Calculated properties

r2SCAN+rVV10 run on C₂H₄ on clean Al(111), 0.91 intact molecules per nm² finished: ΔWF on adsorption = -0.02 eV